Simulation summary

PBEsol on HSE06 geometries run on diamond-cubic Ge (Fd-3m), vacancy of Ge next to interstitial H, at the measured lattice, charge -2, spin 1/2, about Cs symmetry, nucleus: Ge with 4 Ge at 2.45 to 2.46 Å, 4.31 Å from the atom with the most spin, mean of 2 alike (remark: probably depends on the cell's size; sensitive to the k-mesh) finished: spin density integrated over the atom's Voronoi cell = 0.016 electrons
r²SCAN run on Ni at the coincidence interface of Mo(110) with Si-terminated 3C-SiC(111), most stable site, one solute atom per 0.84 nm², matched at 6:5 surface cells, rotated by 19.5°, SiC strained by 2.3% and 0.2% (remark: an idealized interface, with no sites tried inside the SiC) finished: closest Ni-C separation at the solute atom = 2.33 angstrom, closest Ni-Si separation at the solute atom = 2.40 angstrom, closest Ni-Mo separation at the solute atom = 2.44 angstrom, Bader charge of the Ni solute = -0.28 e, Hirshfeld-partitioned magnetic moment of solute Ni = 0.00 μB, volume of the Voronoi polyhedron around the Ni solute = 15.7 Å³
r²SCAN run on amorphous In-Zn oxide (In:Zn = 1:5), O atom (bonded to 4 Zn; 2.72 Å from the defect) at an O vacancy (charge +2; the missing O was bonded to 4 Zn; nearest metals Zn at 1.7 Å, Zn at 2.4 Å, Zn at 2.7 Å, Zn at 2.9 Å and In at 3.1 Å) (remark: not checked against measurements; a learned potential made the glass; includes a lasting rearrangement of the glass; without the cell's charged background, about 0.2 eV higher per unit of positive charge; with the core hole its sign may differ) finished: initial-state O 1s core-level shift (CLS) from the mean O binding energy in the defect-free film = -0.34 eV, ΔEB(O 1s, initial state) with respect to the same site in the defect-free cell = 0.03 eV
harmonic transition-state theory on optB88-vdW//rev-vdW-DF2 run on SiH3CH3* dissociation to SiH2CH3* + H* over Ti-precovered (17.6 nm⁻²), Si-terminated C54-TiSi2(111), surface cell area 1.36 nm² (remark: the same calculation in rev-vdW-DF2 missed its lab check on clean surfaces' barriers; the program warned about an electronic state; an adsorbed state may be short-lived; it may split as it lands) finished: 200 °C forward rate constant, log10(k/s⁻¹) = 12.9, 300 °C forward rate constant, log10(k/s⁻¹) = 12.9, 400 °C forward rate constant, log10(k/s⁻¹) = 12.9
r²SCAN run on tungsten carbide (WC) (P-6m2, No. 187), WC prototype, [0001] tensile loading, all other stresses zero finished: true stress at 1% elongation = 9.15 GPa, true stress at 2.5% elongation = 22.1 GPa, true stress at 5% elongation = 41.4 GPa, true stress at 7.5% elongation = 57.8 GPa, true stress at 10% elongation = 71.8 GPa, true stress at 12.5% elongation = 83.7 GPa
HSE06 run on β-Si3N4 (P63/m), O on N's site next to a vacancy of N, on the N site with 3 Si neighbours at a mean 1.73 Å and the N site with 3 Si neighbours at a mean 1.74 Å, net spin 0 μB at charge -2 and 1 μB at charge -3 finished: (3−/2−) triple acceptor level above the valence band = 5.12 eV, (3−/2−) triple acceptor level below the conduction band = 0.64 eV
CCSD(T) with measured sublimation enthalpies and rev-vdW-DF2's formation energy of the solid run on reaction of gaseous MoF5 with 39/4 SiH2Cl2(g) to give solid MoSi2, 5/4 SiF4(g), 13/2 SiHCl3(g) and 13/2 H2(g) finished: heat of reaction at 298 K (ΔH) = -10.19 eV
r2SCAN+rVV10 on rescaled r2SCAN geometries run on intermetallic RhAl (Pm-3m, No. 221), point defect P_i, p(P2) = 1 bar, compound formation neglected (remark: not checked against measurements; the small cell strains the interstitial, raising its energy) finished: log10 of the equilibrium concentration of dissolved P in atoms per host atom at 100 °C = -70.2, log10 of the equilibrium concentration of dissolved P in atoms per host atom at 400 °C = -40.8, log10 of the equilibrium concentration of dissolved P in atoms per host atom at 800 °C = -27.1